GaN(0001) with three Cl for every four top Ga atoms, one impact of a neutral 25 eV Ar atom, 0° incidence, aimed 0.1 Å from the midpoint of the widest opening between the uppermost atoms, line of flight 0.89 Å from a Ga atom lying 0.1 Å beneath the top and 0.96 Å from a N atom lying 0.7 Å beneath the top, T_slab = 0 K
functional: r²SCAN molecular dynamics
remark: one trajectory, not a mean
kinetic energy of the atoms that stay (at the run's end, after 312 fs): 7.15 eV
gain in potential energy (at the run's end, after 312 fs): 10.99 eV
energy carried off by the damping that stands for the surrounding solid (at the run's end, after 312 fs): 4.66 eV

wurtzite AlN, interstitial O (O(i)), total magnetic moment 1 μB for q = -1 and 0 μB for q = -2, metastable configuration at q = -2
functional: r2SCAN
remark: one charge is never the lowest (negative U); such values missed their lab check
relaxation energy (charge -1, from the geometry of charge -2): 1.42 eV
relaxation energy (charge -2, from the geometry of charge -1): 1.72 eV

Hf1 O2 (Pca21), Zr–O complex (Zr(Hf)–O(i)), charge -1, spin 1/2, about C1 symmetry, nucleus: Hf with 7 O at 2.05 to 2.22 Å, 2.07 Å from the atom with the most spin
functional: DD-PBE0 on HSE06 geometries
remark: this charge is never the stable one; the electron may be partly the host's own; the isotropic part lacks core polarization
isotropic ¹⁷⁷Hf hyperfine coupling a: -11.4 MHz
axial ¹⁷⁷Hf hyperfine coupling b (A∥ = a + 2b): -0.44 MHz

homogeneous gas-phase protolytic reaction between Ta(NH2)2F3 and NH3 producing Ta(NH2)3F2 and HF
functional: transition-state theory with Eckart tunneling on PBE0-D3(BJ)//ωB97X-D3(BJ)
remark: the same calculation in ωB97M-V missed its lab check on rates
log10 of the rate constant in cm³ molecule⁻¹ s⁻¹ (100 °C, high-pressure limit): -22.2
log10 of the rate constant in cm³ molecule⁻¹ s⁻¹ (200 °C, high-pressure limit): -19.9
log10 of the rate constant in cm³ molecule⁻¹ s⁻¹ (300 °C, high-pressure limit): -18.8
log10 of the rate constant in cm³ molecule⁻¹ s⁻¹ (400 °C, high-pressure limit): -17.9

3C-SiC (F-43m), substitutional Sn on the C site (Sn(C)), within the relaxation time approximation at 300 K, 1 × 10^20 defects per cm^3, each with charge +2 and 2 unpaired electrons, no scattering by free carriers
functional: r²SCAN + T-matrix and Boltzmann transport
remark: this method missed its lab check on dopants that give free carriers; the defect's scattering is probably a little low; leaves out scattering by the defect's spin or reorientation; may not be converged in the phonon mesh; rough, as its electronic state depends on the k-points
phonon frequency (below which 50% of the heat is carried): 1.9 THz
phonon mean free path (below which 50% of the heat is carried): 2100 nm

WF6 adsorbed on bare zinc-blende ZnS(110), coverage 0.82 per nm², intact
functional: r²SCAN+rVV10
deformation energy of the surface: 0.22 eV
deformation energy of the adsorbate: 1.22 eV
interaction energy of the deformed adsorbate and surface: -1.90 eV
nonlocal dispersion term of the adsorption energy: -0.36 eV

the reaction N2* → 2 N* on Si-terminated tetragonal WSi2(112) precovered with 14.5 Si per nm², 1.24 nm² cell
functional: RPBE//rev-vdW-DF2
remark: the surface itself rearranges; the layer rearranges into a lower form than its reference; an adsorbed state may be short-lived; the barrier may be far too high, as the path may not begin at the reactant's lowest pose; the search may have missed a lower arrangement of the layer
activation barrier from the adsorbed reactant: 1.64 eV

amorphous In-Ga oxide (In:Ga = 1:2), O atom (neighbours Ga at 1.82 Å (which has 3 O), Ga at 1.88 Å (4 O), Ga at 2.19 Å (5 O); 2.92 Å from the defect) at an O vacancy (charge +1; the missing O was bonded to 3 Ga; nearest metals Ga at 1.6 Å, Ga at 1.8 Å, Ga at 2.1 Å, In at 3.1 Å and Ga at 3.6 Å)
functional: r2SCAN
remark: a learned potential made the glass; it may ionize in a larger cell; this form is never the stable one in HSE06
net s spin on the atom (in its PAW sphere): 0.006 electrons
net p spin on the atom (in its PAW sphere): 0.049 electrons